{"formula": "bond breaking in a free CrS molecule to give neutral Cr and S atoms", "xc": "r²SCAN-D4//ωB97X-D3(BJ)", "remark": "not checked against measurements", "dissociation energy at 0 K [eV]": 3.34}
{"formula": "the gas-phase dissociation SnBr3 → SnBr2 + Br", "xc": "ωB97M-V//ωB97X-D3(BJ)", "remark": "not checked against measurements", "dissociation energy at 0 K [eV]": 1.38}
{"formula": "gas-phase dissociation MeCp → C5H4 (SMILES [C]1C=CC=C1) + CH3", "case": "parent molecule: methylcyclopentadienyl radical", "xc": "B2GP-PLYP-D3(BJ)//ωB97X-D3(BJ)", "remark": "not checked against measurements", "dissociation energy at 0 K [eV]": 4.46}
{"formula": "Ag–NH₃ bond cleavage in gas-phase Ag(NH₃)", "xc": "r²SCAN-D4//ωB97X-D3(BJ)", "remark": "not checked against measurements", "dissociation energy at 0 K [eV]": 0.32}
{"formula": "the gas-phase dissociation CH3C≡CH → CH3CC + H", "case": "parent molecule: propyne", "xc": "ωB97M-V//ωB97X-D3(BJ)", "remark": "not checked against measurements", "dissociation energy at 0 K [eV]": 5.83}
{"formula": "gas-phase dissociation CuCl(vtms) → CuCl + SiMe3(vinyl)", "case": "vtms: vinyltrimethylsilane", "xc": "PBE0-D3(BJ)//ωB97X-D3(BJ)", "remark": "not checked against measurements", "dissociation energy at 0 K [eV]": 1.88}
{"formula": "gas-phase bond fission of CH₂SH yielding H₂CS + H", "case": "parent molecule: sulfanylmethyl radical", "xc": "ωB97M-V//ωB97X-D3(BJ)", "remark": "not checked against measurements", "dissociation energy at 0 K [eV]": 1.88}
{"formula": "the gas-phase dissociation MnBr(CO)4 → MnBr(CO)3 + CO", "xc": "B2GP-PLYP-D3(BJ)//ωB97X-D3(BJ)", "remark": "not checked against measurements", "dissociation energy at 0 K [eV]": 1.28}
{"formula": "dissociation of gaseous InF(NH₂) into InF and NH₂", "xc": "B2GP-PLYP-D3(BJ)//ωB97X-D3(BJ)", "remark": "not checked against measurements", "dissociation energy at 0 K [eV]": 0.75}
{"formula": "gas-phase bond fission of SiCl₃ yielding SiCl₂ + Cl", "xc": "r²SCAN-D4//ωB97X-D3(BJ)", "remark": "not checked against measurements", "dissociation energy at 0 K [eV]": 3.14}
{"formula": "the gas-phase dissociation WCpH2 → WCpH + H", "xc": "PBE0-D3(BJ)//ωB97X-D3(BJ)", "remark": "not checked against measurements; a ground state's spin is unsure", "dissociation energy at 0 K [eV]": 2.94}
{"formula": "the gas-phase dissociation BiPh → Bi + Ph", "xc": "CCSD(T)//ωB97X-D3(BJ)", "remark": "not checked against measurements", "dissociation energy at 0 K [eV]": 2.17}